Calculated properties

We ran DFT (r2SCAN) on the V_Mo–P complex in cubic Mo3Si [Pm-3n, no. 223] (6 Mo and 3 Si around the phosphorus atom) and found that its shortest P-Mo distance is 2.34 Å, its shortest P-Si distance is 2.39 Å and its distance of P from the nearest ideal Mo site (a vacated one) is 0.57 Å.

We ran DFT (r2SCAN) on P trapped at a vacancy of Mo in Mo3Al [Pm-3n] (P next to 11 Mo and 1 Al, one Al atom moved from its own site to a site of Mo) and found that its shortest P-Mo distance is 2.69 Å, its shortest P-Al distance is 2.82 Å and its distance of P from the nearest ideal Al site (a vacated one) is 0.03 Å.